{"formula": "trigonal Ta2PbBa3O9", "sg": "#164", "xc": "r2SCAN meta-GGA", "volumetric mass density [g cm⁻³]": 7.86, "decomposition energy ΔEd (compound minus competing phases) [meV per atom]": 50, "energy of cohesion [eV atom⁻¹]": 6.33}